At the r2SCAN on HSE06 geometries level, cadmium on the aluminum site (Cd$_\text{Al}$) in Al1 N1 (charge +1, spin 1, about C1 symmetry, nucleus: Cd with 4 N at 2.08 to 2.23 Å, part of the defect, 2.2 Å from the atom with the most spin) (remark: the isotropic part lacks core polarization) shows an isotropic part of the hyperfine interaction with cadmium-111 of 379 MHz and an anisotropic ¹¹¹Cd hyperfine coupling constant b (A∥ = a + 2b) of 21.5 MHz.